First-principles data

Q: What does r²SCAN+rVV10 give for benzotriazole adsorbed on bare Ir(111) (coverage 0.98 per nm², intact)?
A: The minimum C-Ir distance between adsorbate C and surface Ir is 2.14 angstrom, the minimum N-Ir distance between adsorbate N and surface Ir is 2.15 angstrom, the maximum adsorption-induced C–C bond length change is 0.105 angstrom, the maximum adsorption-induced N–N bond length change is 0.085 angstrom and the largest C-N bond length change upon adsorption is 0.028 angstrom.